DFT results

tetragonal CsO2 (I4/mmm) / HSE06 / μ_spin(O) 0.31 μB
tetragonal KO2 / r²SCAN0 / μ_spin(O) 0.32 μB